Computed values

crystal; system; functional; directionally averaged hole effective mass (harmonic mean) [m_0]
hexagonal gallium monosulfide; sheet, 1L; PBE+D3(BJ); 4.393